Simulation summary

When iridium at the ruthenium position (IrRu) in SrRu₂P₂ (I4/mmm) (sublattice concentration 1/10) is calculated with DFT (r2SCAN), the substitution energy is 0.03 eV.
When iodine at the tellurium position (ITe) (site 1 of 2) in Cd₂Zn₂SeTe₃ (C2) (sublattice concentration 1/12) is calculated with r²SCAN+SOC (remark: doubtful: it includes the strain energy of another functional's geometry), the substitution energy is 1.14 eV.
When germanium at the phosphorus position (GeP) (site 2 of 5) in In₄Ga₂P₅As (Cm) (sublattice concentration 1/15) is calculated with hybrid DFT (HSE06), the substitution energy is 1.97 eV.
We ran MACE-MPA-0 (machine-learned potential) on yttrium at the erbium position (YEr) in ErAuCu₄ (F4̄3m) (sublattice concentration 1/4) and found that its substitution energy is 0.07 eV.
When Ni substituting for As in Cu3AsS4 (I-42m) (1 in 5) is calculated with DFT (r2SCAN), the substitution energy is -0.31 eV.
We ran PET-MAD-S 1.6 (machine-learned potential) on Cd substituting for Ag in Pt3Ag (I4/mmm) (1 in 8) and found that its substitution energy is -0.82 eV.
When phosphorus at the selenium position (PSe) (site 2 of 5) in Ga₄Al₄Te₃Se₅ (P3m1) (sublattice concentration 1/20) is calculated with MACE-MPA-0+D3(BJ) (machine-learned potential), the substitution energy is 1.07 eV.
When tin at the antimony position (SnSb) (next to 3 K and 8 Rb) in Rb₄KNaSb₂ (P6̄m2) (sublattice concentration 1/8) is calculated with DFT (r2SCAN), the substitution energy is 1.88 eV.